{"formula": "diamond-cubic germanium", "case": "pair made of substitutional Bi and substitutional C, spin-polarized, total moment 0 μB at charge state +1 and 1 μB at charge state 0", "xc": "r²SCAN", "remark": "from an extrapolated curve; such values missed their lab check", "relaxation energy (charge 0, from the geometry of charge +1) [eV]": 0.14, "Huang Rhys factor (charge 0, from the geometry of charge +1)": 12}
{"formula": "Al(iPr-amd)I2 adsorbed on Al/Cu-terminated θ-CuAl2(101)", "case": "iPr-amd: N,N'-diisopropylacetamidinate", "xc": "optB88-vdW//rev-vdW-DF2", "remark": "the same calculation in rev-vdW-DF2 missed its lab check; some starts fell apart, so it may be short-lived", "adsorption energy (negative if bound) [eV]": -1.46, "formation energy (against Al(s), CH4(g), NH3(g), HI(g) and H2(g)) [eV]": 1.44}
{"formula": "alpha-gallium mononitride", "case": "pair made of Mg at the Ga position and Mn at the Ga position, charge +1, spin 1, about Cs symmetry, nucleus: Ga with 4 N at 1.92 to 2.03 Å, 3.2 Å from the atom with the most spin, mean of 2 alike", "xc": "DD-PBE0 on HSE06 geometries", "quadrupole coupling eQVzz/h of ⁶⁹Ga [MHz]": 24.8, "net spin on the atom (in its Voronoi cell) [electrons]": 0.008}
{"formula": "exchange reaction AlH2Cl(g) + BH3(g) → AlH3(g) + BH2Cl(g)", "xc": "collision-limit rate theory on ωB97M-V//ωB97X-D3(BJ)", "remark": "not checked against measurements; no saddle was found, and the real rate may be far lower; the pair may be trapped as a complex", "log10 of an upper bound on the reaction probability per collision (100 °C, high-pressure limit)": -9.1, "log10 of an upper bound on the reaction probability per collision (200 °C, high-pressure limit)": -7.2, "log10 of an upper bound on the reaction probability per collision (300 °C, high-pressure limit)": -6.0, "log10 of an upper bound on the reaction probability per collision (400 °C, high-pressure limit)": -5.1}
{"formula": "the reaction TiCpCl3(g) + 7/4 Si2H6(g) → TiSi2(s) + CpH(g) + 3/2 SiCl2(g) + 19/4 H2(g)", "xc": "ωB97M-V with measured sublimation enthalpies and rev-vdW-DF2's formation energy of the solid", "remark": "this method missed its lab check", "reaction enthalpy at 298 K [eV]": 1.40}
{"formula": "the gas-phase dissociative electron attachment e⁻ + Co(CO)2(NO)(SMe2) → Co(CO)2(NO)⁻ + Me2S", "xc": "r2SCAN-D4//ωB97X-D3(BJ)", "remark": "not checked against measurements", "thermochemical threshold energy at 0 K [eV]": -0.65}
{"formula": "Ti(CH3CH(CH2)O)(CH3CH(CH3)O) adsorbed on Si/Ti-terminated Ti5Si3(0001)", "xc": "rev-vdW-DF2", "remark": "this method missed its lab check; the program warned about an electronic state", "formation energy (against Ti(s), CH4(g), H2O(g) and H2(g)) [eV]": -0.67}
{"formula": "gaseous Mg(NCO)2", "case": "name: bis(isocyanato)magnesium", "xc": "r2SCAN-D4//ωB97X-D3(BJ)", "remark": "not checked against measurements; this method's vertical and adiabatic electronic energies are in an impossible order, so at least one is poor", "vertical ionization energy [eV]": 9.78, "adiabatic ionization energy [eV]": 9.86}
{"formula": "hydroxylated α-Al2O3(0001) surface (15.3 bridging OH nm⁻²)", "case": "reaction O-H* + [Cu(iPr-amd)]2 → O-Cu2(iPr-amd)* + HiPr-amd (first ligand exchange; iPr-amd = N,N'-diisopropylacetamidinato), periodic surface cell, 1.37 nm²", "xc": "RPBE//r2SCAN+rVV10", "remark": "r2SCAN+rVV10 missed its lab check on barriers", "activation barrier (from the adsorbed state) [eV]": 1.96, "transition-state energy (relative to the separated reactants) [eV]": 3.25, "reverse barrier (from the adsorbed products) [eV]": 0.61, "overall barrier (largest rise from any state to a later one, desorption included) [eV]": 3.25}
{"formula": "MgZn7Se8", "sg": "F-43m", "case": "Li on Zn's site, an ordered alloy, on the 4b site with 4 Se neighbours at a mean 2.47 Å", "xc": "DD-RSH-CAM", "remark": "a further charge may be stable; this method missed its lab check", "highest stable charge [e]": 1, "lowest stable charge [e]": -1}
{"formula": "Al(CH3)3 adsorbed on Al-terminated γ-TiAl(110) precovered with 8.8 CH3 per nm²", "case": "cell cross-section 1.37 nm^2", "xc": "optB88-vdW//rev-vdW-DF2", "remark": "the same calculation in rev-vdW-DF2 missed its lab check on clean surfaces; the surface itself rearranges; an adsorbed state may be short-lived; it may split as it lands; the layer has a lower arrangement that the search missed; the search may have missed a lower arrangement of the layer; may include a further rebuilding of the surface; the layer is metastable", "adsorption energy (negative if bound) [eV]": -0.63}
{"formula": "c-elemental silicon", "case": "pair made of substitutional As and N at an interstitial site, spin-polarized, total moment 1 μB at charge state +1 and 0 μB at charge state 0", "xc": "HISS", "remark": "one charge is never the lowest (negative U); such barriers missed their lab check, and real ones can be far lower", "Marcus capture barrier (electron capture at charge +1) [eV]": 0.27, "classical capture barrier from the configuration-coordinate curves (hole capture at charge 0) [eV]": 0.02, "Marcus capture barrier (hole capture at charge 0) [eV]": 0.03}